Computed values

We ran hybrid DFT (HSE06) on a vacant hafnium site (VHf) in m-hafnium(IV) oxide (charge state -3, total spin 1/2, approximate point group C1) (remark: this charge is never the stable one) and found that its total hafnium spin population is -0.02 electrons and its total oxygen spin population is 1.02 electrons. We ran r2SCAN on HSE06 geometries on an oxygen–silicon divacancy (VO–VSi) in zircon-type hafnium(IV) silicate (charge state -1, total spin 1/2, approximate point group C1) (remark: this charge is never the stable one) and found that its total hafnium spin population is -0.01 electrons, its total oxygen spin population is 1.00 electrons and its total silicon spin population is 0.01 electrons.